First-principles data

DFT-r2SCAN gives a Zr_Ta center in TaRuPd2 in P4/mmm, No. 123 (1 in every 8 substituted) a lattice constant a of 3.839 Å, a lattice constant c of 4.068 Å, a mean distance from the doped site to its 12 nearest neighbours of 2.808 Å and a change in volume per atom of 0.658 %.
PET-OMat-S (machine-learned potential) gives a neutral Al_Ti center in D019 Ti3Al (24-atom simulation cell, Al-rich chemical potentials) a formation energy of -0.67 eV.
DFT-HSE06 predicts that the (110) face of Ti5RuFe4 in P4/mmm, No. 123 (4.2 Å thin film) has a density of states within about 0.2 eV of the Fermi level of 0.597 states/eV per atom.
DFT-PBEsol gives RuWO5 in Pmma, No. 51 a formation energy of -1.62 eV per atom.
DFT-HSE06 predicts that a Pt_W center in scheelite SrWO4 (25% Pt substitution) has a lattice constant c of 11.63 Å, a mean distance from the doped site to its 4 nearest neighbours of 1.900 Å and a change in volume per atom of -3.943 %.
DFT-HSE06 gives Lu substituting for Y (next to 4 P) in Y4AsP2 in P21/m (1 in 16) a density of states within about 0.4 eV of the Fermi level of 0.445 states/eV per atom.
DFT-HSE06 predicts that the (10-10) face of ScCoGe in P-62m, No. 189 (5.5 Å thin film) has a net magnetic moment of 0.60 μB per atom.
DFT (LDA) gives a neutral Te vacancy (site 3 of 6) in Mg3Cd2HgTe6 in Cm (36-atom cell, from the pure elements) (remark: doubtful: it includes the strain energy of another functional's geometry) a formation energy of 2.29 eV.